MgHfTiO5 in Amm2, uniaxially strained by -3.6% along [001], zero transverse strain
functional: vdW-DF
calculated bandgap: 3.2 eV